First-principles data

## TaCl5 adsorbed on bare GaAs(110), coverage 0.74 per nm², intact
r2SCAN+rVV10 results
shortest bond from adsorbate Ta to surface As: 2.79 Å
largest change in Ta–Cl bond distance upon adsorption: 0.146 Å